Calculated properties

- ZnSeO4 [Cmcm]: r²SCAN shear modulus 38.1 GPa, Young's modulus 96.8 GPa, Poisson ratio 0.27, density 4.75 g/cm³, hydrostatic bulk modulus 66.0 GPa, universal anisotropy index 0.45
- NdBi2O4I [P4/mmm]: r²SCAN shear modulus 37.8 GPa, Young's modulus 95.9 GPa, Poisson ratio 0.27, density 8.11 g/cm³, hydrostatic bulk modulus 62.5 GPa, universal anisotropy index 1.3
- triclinic SrMn2(P2O7)2 [No. 2]: r2SCAN+U shear modulus 41.3 GPa, Young's modulus 104 GPa, Poisson ratio 0.26, density 3.52 g/cm³, hydrostatic bulk modulus 67.6 GPa, universal anisotropy index 1.1
- monoclinic Ca5Sn4 [No. 12]: r²SCAN shear modulus 25.7 GPa, Young's modulus 63.2 GPa, Poisson ratio 0.23, density 4.03 g/cm³, hydrostatic bulk modulus 38.8 GPa, universal anisotropy index 0.43
- spinel disodium molybdate: r²SCAN shear modulus 33.5 GPa, Young's modulus 84.6 GPa, Poisson ratio 0.26, density 3.67 g/cm³, hydrostatic bulk modulus 59.9 GPa, universal anisotropy index 0.09 [experimental value: density 3.6 g/cm³ (cubic, H1_1 type)]
- hexagonal Sc3AuGa5 [No. 189]: r²SCAN shear modulus 63.8 GPa, Young's modulus 158 GPa, Poisson ratio 0.24, density 7.08 g/cm³, hydrostatic bulk modulus 102 GPa, universal anisotropy index 0.25
- rhombohedral Mg3InGaO6 [No. 160]: r²SCAN shear modulus 58.8 GPa, Young's modulus 156 GPa, Poisson ratio 0.33, density 4.55 g/cm³, hydrostatic bulk modulus 150 GPa, universal anisotropy index 0.10
- HfZr2Ni4Bi4 [I-42m]: r²SCAN shear modulus 58.6 GPa, Young's modulus 148 GPa, Poisson ratio 0.27, density 10.1 g/cm³, hydrostatic bulk modulus 105 GPa, universal anisotropy index 0.04